First-principles data

When Bi4Te3Se3 [R-3m] is calculated with PBE+D3(BJ), the C44 is 30.88 GPa and the Poisson's ratio (Voigt–Reuss–Hill average) is 0.251.

When In3P2Sb [P3m1] is calculated with PET-OMAD-S (machine-learned potential), the C44 is 22.77 GPa, the Poisson's ratio (Voigt–Reuss–Hill average) is 0.303, the Vickers hardness predicted by an empirical model is 3.662 GPa, the aggregate compressional wave velocity V_P is 4.074 km/s, the v_t (polycrystal) is 2.164 km/s and the Θ_D (elastic) is 236.4 K.

When tetragonal V2FePd [P4/mmm, no. 123] is calculated with PET-OMat-S (machine-learned potential), the C44 is 78.30 GPa, the Poisson's ratio (Voigt–Reuss–Hill average) is 0.353, the aggregate compressional wave velocity V_P is 5.763 km/s, the v_t (polycrystal) is 2.744 km/s and the Θ_D (elastic) is 390.8 K.

We ran MACE-MPA-0 (machine-learned potential) on rhombohedral Hf4ZrCN4 [R3m, no. 160] and found that its C44 is 162.2 GPa and its Poisson's ratio (Voigt–Reuss–Hill average) is 0.265.

We ran PBEsol+D3(BJ)-ATM on ilmenite-type LiNbO3 [R-3] and found that its C44 is 25.95 GPa, its Poisson's ratio (Voigt–Reuss–Hill average) is 0.300, its aggregate compressional wave velocity V_P is 5.815 km/s, its v_t (polycrystal) is 3.107 km/s and its Θ_D (elastic) is 468.3 K. Experiment gives LiNbO3 (R3c) a Poisson's ratio of 0.25, a longitudinal speed of sound of 7.4 km/s, a transverse speed of sound of 3600 m/s (single crystal, quasi-shear wave, about 5 deg from Z axis in Y-Z plane) and a Debye temperature of 503 K.

When trigonal Cd2HgSeTe2 [P3m1, no. 156] is calculated with GGA-PBEsol, the C44 is 11.99 GPa, the Poisson's ratio (Voigt–Reuss–Hill average) is 0.359, the aggregate compressional wave velocity V_P is 3.094 km/s, the v_t (polycrystal) is 1.449 km/s and the Θ_D (elastic) is 152.3 K.

We ran MACE-MPA-0 (machine-learned potential) on rhombohedral MgZnSe2 [R3m, no. 160] and found that its C44 is 17.65 GPa.

We ran PET-OMat-S+D3(BJ) (machine-learned potential) on trigonal ZrPI [P3m1, no. 156] and found that its C44 is 11.51 GPa and its Poisson's ratio (Voigt–Reuss–Hill average) is 0.223.

When trigonal InGa5As6 [P31m, no. 157] is calculated with SevenNet-l3i5 (machine-learned potential), the C44 is 24.36 GPa, the Poisson's ratio (Voigt–Reuss–Hill average) is 0.281, the Vickers hardness predicted by an empirical model is 4.186 GPa, the aggregate compressional wave velocity V_P is 4.223 km/s, the v_t (polycrystal) is 2.330 km/s and the Θ_D (elastic) is 265.3 K.

We ran GGA-PBEsol on rhombohedral NaLiTaNbO6 [R3, no. 146] and found that its C44 is 58.68 GPa, its highest Γ-point phonon frequency of the simulation cell is 911.9 1/cm, its E_mix (ref. NaLiTa2O6 and NaLiNb2O6, both R3) is 2.106 meV/atom, its Poisson's ratio (Voigt–Reuss–Hill average) is 0.242, its aggregate compressional wave velocity V_P is 5.844 km/s and its v_t (polycrystal) is 3.409 km/s.

When rhombohedral CdTl3InAs4Se [R3m, no. 160] is calculated with MACE-MPA-0+D3(BJ) (machine-learned potential), the C44 is 9.92 GPa, the highest Γ-point phonon frequency of the simulation cell is 206.4 1/cm and the E_mix (ref. CdIn4As4Se and CdTl4As4Se, both R3m) is -0.619 meV/atom.

When hexagonal Fe2SnSi [P-6m2, no. 187] is calculated with PET-OMat-S (machine-learned potential), the C44 is 49.12 GPa and the highest Γ-point phonon frequency of the simulation cell is 353.8 1/cm.

When hexagonal NbSiC2 [P63mc, no. 186] is calculated with MACE-MPA-0 (machine-learned potential), the C44 is 42.96 GPa.

When rhombohedral In7P5As2 [R3m, no. 160] is calculated with GFN1-xTB (tight binding), the C44 is 17.49 GPa, the Poisson's ratio (Voigt–Reuss–Hill average) is 0.350 and the Vickers hardness predicted by an empirical model is 3.151 GPa.

When LiNbO3-type MnSnO3 is calculated with rigid-ion Morse (force field) (remark: not the ground state), the C44 is 99.32 GPa, the highest Γ-point phonon frequency of the simulation cell is 798.9 1/cm, the Poisson's ratio (Voigt–Reuss–Hill average) is 0.270, the aggregate compressional wave velocity V_P is 6.783 km/s, the v_t (polycrystal) is 3.807 km/s and the Θ_D (elastic) is 553.9 K.

We ran PET-MAD-S 1.6+D3(BJ) (machine-learned potential) on hexagonal MoPBr [P63mc, no. 186] and found that its C44 is 13.18 GPa and its Poisson's ratio (Voigt–Reuss–Hill average) is 0.248.

When tetragonal FeNi2 [I4/mmm, no. 139] is calculated with MEAM (force field), the C44 is 82.55 GPa, the Poisson's ratio (Voigt–Reuss–Hill average) is 0.326, the aggregate compressional wave velocity V_P is 5.662 km/s, the v_t (polycrystal) is 2.877 km/s and the Θ_D (elastic) is 427.3 K.

We ran GFN1-xTB (tight binding) on trigonal TaSi5C6 [P3m1, no. 156] and found that its C44 is 74.80 GPa and its Poisson's ratio (Voigt–Reuss–Hill average) is 0.271.

We ran r²SCAN on rhombohedral Ga2S3 [R-3c, no. 167] and found that its C44 is 21.39 GPa, its Poisson's ratio (Voigt–Reuss–Hill average) is 0.348, its aggregate compressional wave velocity V_P is 5.727 km/s, its v_t (polycrystal) is 2.764 km/s and its Θ_D (elastic) is 351.8 K.

When In2Ga5P5As2 [R3m] is calculated with PET-OMat-S (machine-learned potential), the C44 is 32.86 GPa.

We ran PET-OMat-S (machine-learned potential) on tetragonal HfZrN2 [P4/mmm, no. 123] and found that its C44 is 102.0 GPa, its Poisson's ratio (Voigt–Reuss–Hill average) is 0.274, its aggregate compressional wave velocity V_P is 6.374 km/s, its v_t (polycrystal) is 3.559 km/s and its Θ_D (elastic) is 516.8 K.

We ran r²SCAN on tetragonal In3Sb2P [I-4m2, no. 119] and found that its C44 is 29.47 GPa, its highest Γ-point phonon frequency of the simulation cell is 273.7 1/cm, its Poisson's ratio (Voigt–Reuss–Hill average) is 0.289, its Vickers hardness predicted by an empirical model is 3.616 GPa, its aggregate compressional wave velocity V_P is 3.872 km/s and its v_t (polycrystal) is 2.110 km/s.

When rhombohedral ScAlIn2O6 [R3, no. 146] is calculated with MACE-MPA-0+D3(BJ) (machine-learned potential), the C44 is 83.84 GPa, the highest Γ-point phonon frequency of the simulation cell is 647.6 1/cm, the E_mix (ref. ScAl3O6 and ScIn3O6, both R3) is 21.74 meV/atom, the Poisson's ratio (Voigt–Reuss–Hill average) is 0.297, the aggregate compressional wave velocity V_P is 7.063 km/s and the v_t (polycrystal) is 3.796 km/s.

We ran PET-MAD-S 1.6 (machine-learned potential) on hexagonal Al4P2S3 [P-6m2, no. 187] and found that its C44 is 14.71 GPa.